First-principles data

CaMgY2 (P4mm, tetragonal), W at the Ca position (W(Ca)), substituted fraction x = 1/8; r2SCAN+SOC; electronic density of states near the Fermi level (within about 0.4 eV): 1.147 states/eV per atom
ordered PtSe1.2Te0.8 (P-3m1, trigonal), In at the Pt position (In(Pt)) (next to 3 Se and 3 Te), substituted fraction x = 1/20; r2SCAN+D3(BJ); substitution energy E_sub: -0.02 eV
Sr2Pt3AuSi4 (P-4m2, tetragonal), Ga at the Au position (Ga(Au)), substituted fraction x = 1/4; vdW-DF-cx (remark: doubtful: it includes the strain energy of another functional's geometry); substitution energy E_sub: 0.08 eV
ScV2(110) surface (I4/mmm, tetragonal), 9.0 Å thick film; DFT-LDA; electronic density of states near the Fermi level (within about 0.2 eV): 1.351 states/eV per atom
BaPdZn2 (R3m, rhombohedral); r2SCAN meta-GGA; a: 4.456 Å; c lattice constant: 16.97 Å; ρ_calc: 6.392 g/cc; avg. NN distance rNN: 2.744 Å; shortest nearest-neighbor distance: 2.578 Å
MnRuNiAl (F-43m, cubic); MACE-MPA-0 (machine-learned potential); polycrystalline longitudinal sound velocity: 6.026 km/s; shear sound speed (polycrystalline): 3.074 km/s; θD from the mean sound velocity: 436.2 K
TaPd (P4/nmm, tetragonal), Pt at the Pd position (Pt(Pd)), substituted fraction x = 1/16; optPBE-vdW; electronic density of states near the Fermi level (within about 0.4 eV): 0.632 states/eV per atom
CdHgTe2 (P3121), Li substituting for Hg, 1 in 9; r2SCAN+D3(BJ); substitution energy E_sub: -0.74 eV